Calculated properties

Task: estimate the r2SCAN+rVV10 result for the reaction C8H17S* + H* → OctSH at a full inhibitor layer of 1-octanethiol (bound by OctSH + OH* → C8H17S* + H2O; 4.2 per nm²) on a-HfO₂ (6.7 OH/nm²) (1.19 nm² of surface per supercell) (remark: one patch of a glass that a learned potential made).
Answer: Bader partial charge on the reacting Hf atom in the transition-state structure 2.56 e, Bader partial charge on the reacting O atom in the transition-state structure -1.28 e, Bader partial charge on the reacting H atom in the transition-state structure 0.42 e and Bader partial charge on the reacting S atom in the transition-state structure -0.49 e